body-centered cubic Nb, hydrogen diffusing interstitially, path: the lowest for long-range travel
functional: GGA-PBEsol
remark: an unconfirmed saddle; this method missed its lab check
lowest eigenvalue of the saddle-point elastic dipole tensor relative to the orientation-averaged ground state (positive for lattice expansion): -1.7 eV
ΔP_2 (ΔP_1 ≤ ΔP_2 ≤ ΔP_3), principal values of the saddle-point elastic dipole minus the orientation-averaged ground-state dipole, positive = expansive: -0.3 eV
largest principal value of the saddle-point elastic dipole tensor relative to the orientationally averaged ground-state dipole tensor (positive for lattice expansion): 2.3 eV

cleavage of the RuI2(CO)–CO bond in gas-phase RuI2(CO)2
functional: B2GP-PLYP-D3(BJ)//ωB97X-D3(BJ)
remark: not checked against measurements
D_0: 2.11 eV

amorphous Al2O3 surface with an OH density of 7.2 nm⁻², (2,4-dimethylpentadienyl)(ethylcyclopentadienyl)ruthenium adsorbed, 1.11 nm² cell
functional: transition-state theory on ωB97M-V//r2SCAN+rVV10
remark: not checked against measurements; one patch of a glass that a learned potential made; the slab has a lower form
Arrhenius activation energy for molecular desorption (250 °C): 1.22 eV
150 °C rate constant for desorption as the intact molecule, as log10(k/s⁻¹): 3.7
250 °C rate constant for desorption as the intact molecule, as log10(k/s⁻¹): 6.5
350 °C rate constant for desorption as the intact molecule, as log10(k/s⁻¹): 8.4
450 °C rate constant for desorption as the intact molecule, as log10(k/s⁻¹): 9.7

surface reaction Al(CH3CH(CH2)CH3)(acac)(ads) → Al(acac)(ads) + CH3CH(CH2)CH3(ads) on the Al/Co termination of CoAl(110), acac: acetylacetonate
functional: harmonic transition-state theory on RPBE//rev-vdW-DF2
remark: an earlier saddle may be higher
300 °C reverse rate constant per site at unit coverages, log10(k/s⁻¹): 5.5